ordered Ga0.625Sc0.375N [P3m1]
functional: r2SCAN+rVV10
calculated bandgap: 2.6 eV

CeIr [P63/mmc]
functional: r2SCAN
heat of formation: -0.9 eV/atom

NbGaO4 [F-43m], -0.75% uniaxial strain along [110]
functional: N12
calculated Eg^dir: 5.464 eV

Sn2AsS [R-3m]
functional: MACE-MPA-0 (machine-learned potential)
remark: without LO-TO splitting
highest-frequency Γ mode without LO–TO splitting: 149 cm⁻¹

SrMn2P2 [P-3m1], on the lattice of CaMn2P2
functional: PBEsol+U+SOC
net magnetization: 0.6 μ_B/atom

RuCa2N2 [I4/mmm]
functional: r2SCAN
remark: doubtful
calculated bandgap: 0.0 eV

A15 IrMo3
functional: HSE12
average DOS within approximately ±0.2 eV of the Fermi level: 0.689 states/eV per atom

ordered Sn0.25Ge0.75S0.5Se0.5 [R3m], at 1.5 GPa
functional: PBEsol
remark: without LO-TO splitting
highest-frequency Γ mode without LO–TO splitting: 253 cm⁻¹

ScCa2IO6 [R3]
functional: LC-ωPBE
remark: without LO-TO splitting
highest-frequency Γ mode without LO–TO splitting: 750 cm⁻¹

Cd2HgZn3S6 [P3m1], -2% biaxial strain in the (10-10) plane
functional: r2SCAN
E(ε) − E(0): 5.942 meV/atom
average in-plane stress (σxx + σyy)/2 (tensile > 0): -2.123 GPa

AgCd3Ca8 [P422]
functional: r2SCAN
lowest zone-centre optic mode frequency (negative when imaginary): 12.54 cm⁻¹

ZnO [P42/mmc]
functional: PBEsol
average DOS within approximately ±0.2 eV of the Fermi level: 0.054 states/eV per atom

K3RbBr4 [Cmmm], on the lattice of K3RbCl4
functional: r2SCAN+D4
static dielectric constant ε0: 4

TiGeTe [P4/nmm]
functional: HISS
atomic volume: 19 Å3/atom

Rb3Cr3Se2S4 [P1]
functional: MACE-MPA-0 (machine-learned potential)
transverse sound velocity vt of the polycrystalline aggregate: 2.580 km s⁻¹
θD from elastic constants: 300.1 K

ZrTi2Pt3Si3 [P3m1]
functional: SCAN+rVV10
heat of formation: -1.2 eV/atom

Ga5InSb3As3 [P3m1]
functional: rVV10
calculated bandgap: 0.0 eV

RuRh4Co5 [P4/mmm]
functional: PBEsol
remark: doubtful: it relaxed to a cell whose proportions differ from the given one's by over 8%
average DOS within approximately ±0.2 eV of the Fermi level: 1.697 states/eV per atom
near-EF spin polarization: -42.14 %
single-crystal elastic constant C11: 154.3 GPa
single-crystal elastic constant C12: 346.4 GPa
single-crystal elastic constant C13: 191.7 GPa
single-crystal elastic constant C33: 283.8 GPa

AlIrTaLi [F-43m]
functional: PET-OMat-S (machine-learned potential)
polycrystalline longitudinal sound velocity: 5.169 km s⁻¹
transverse sound velocity vt of the polycrystalline aggregate: 2.914 km s⁻¹
θD from elastic constants: 394.8 K

PtAg2Cu3 [P2/m]
functional: EAM (force field)
remark: without LO-TO splitting
highest-frequency Γ mode without LO–TO splitting: 238 cm⁻¹

SnGeSi [P3m1]
functional: optB88-vdW
atomic volume: 27 Å3/atom

ZrSSe [P21/m]
functional: r2SCAN+D3(BJ)
calculated Eg^dir: 1.074 eV

VP [I41md]
functional: r2SCAN
density ρ: 5.163 g/cc
mean nearest-neighbor separation: 2.375 angstrom
lattice parameter a: 3.156 angstrom
cell length c: 10.58 angstrom
average distance from the P site to its 6 nearest neighbors: 2.388 angstrom
observed: VP (P63/mmc): density 5 g/cm³ (specific gravity)

ordered Cd0.25Hg0.75Te0.25Se0.75 [Cm]
functional: MS2
remark: doubtful: it includes the strain energy of another functional's geometry
CdHg3Se4–CdHg3Te4 mixing energy (I-42m endmembers as reference): 4.693 meV/atom